Calculated properties

compound  space group  functional  remark  magnetic moment per atom [μ_B/atom]
Mn2 Ni3 Pd3  Pmmm, no. 47  HISS  doubtful: it relaxed to a cell whose proportions differ from the given one's by over 8%  1.51